Compound, Space group, Case, observed, Functional, Formation energy from the elements [eV atom⁻¹]
Co8Si, I4/mmm, -, -, r²SCAN, -0.05
AlB2-type YbSi2, -, -, -, r²SCAN, -0.53
LaNd3Ga4O12, Pm, -, -, r²SCAN, -2.94
CaHfIr2, Fm-3m, -, -, r²SCAN, -0.66
Cu2SiSe3, Imm2, -, -, r²SCAN+rVV10, -0.34
Dy2InTe, Cmcm, -, -, r²SCAN+rVV10, -1.14
Sr7Ca2Mn3V2O20, C2/m, -, -, r²SCAN+U, -2.85
NaAlW2O8, C2/c, -, -, r²SCAN+U, -2.46
ScHf4N5, R-3m, -, -, r²SCAN, -1.97
La4Co2Sn5, Amm2, -, -, r²SCAN, -0.55
Re3B, C2/m, nonmagnetic calculation, -, r²SCAN, -0.23
Ba3La4O9, R3, -, -, HSE, -3.12
Ba3P6O6N8, P-3, -, -, HSE, -1.69
SrCa26F54, Fm-3m, -, -, r²SCAN, -4.26
cubic MoC, -, -, MoC (phase not stated): formation enthalpy = -2 kcal/mol (298 K), r²SCAN, 0.16
ordered InSe0.5S0.5, P3m1, -, -, rev-vdW-DF2, -0.41